{"compound": "BaAgAsS4", "space_group": "I-4", "method": "r²SCAN+rVV10", "energy above the hull (EAH) [meV per atom]": 133, "E_coh [eV atom⁻¹]": 3.71, "crystal density [g cm⁻³]": 3.65}
{"compound": "Ti3Fe5P4", "space_group": "Pm, No. 6", "method": "r2SCAN", "modulus of rigidity [GPa]": 108, "modulus of elasticity in tension [GPa]": 267, "transverse contraction ratio": 0.24, "crystal density [g cm⁻³]": 6.22, "bulk modulus of elasticity [GPa]": 171, "AU": 0.17}
{"compound": "LBO (LiB3O5)", "space_group": "Pna21", "method": "r2SCAN", "me* (DOS) [m0]": 0.87, "effective DOS Nc (T = 300 K) [cm^-3]": 2e+19, "gap to the next-higher conduction band [eV]": 0.57, "mh* [m0]": 5.2, "hole DOS effective mass [m0]": 5.6, "Nv at room temperature [cm^-3]": 3.4e+20}
{"compound": "Mg2VO3(PO4)", "space_group": "Cm", "method": "r2SCAN", "electric field gradient Vzz at Mg [×10²¹ V/m²]": -1.53, "Mg quadrupolar asymmetry parameter ηQ": 0.61, "absolute value of eQV_zz/h at the magnesium nucleus [MHz]": 7.38, "highest NQR transition frequency for Mg [MHz]": 2.08, "electric field gradient Vzz at V [×10²¹ V/m²]": 8.79, "V quadrupolar asymmetry parameter ηQ": 0.35}